Calculated properties

silica (SiO2) (space group I4_1/amd), at 8 GPa | r²SCAN (remark: doubtful: it includes the strain energy of another functional's geometry) | enthalpy relative to the Ibam phase -374.3 meV per atom